lone Pt ad-atom on Al(100); r2SCAN+rVV10 (remark: the adatom is partly embedded, or the surface buckles under it); distance to the nearest Al atom (at its lowest site) 2.37 Å; height above the clean surface's outermost atom (at its lowest site) -0.10 Å; magnitude of its Hirshfeld spin moment (at its lowest site) 0.00 μB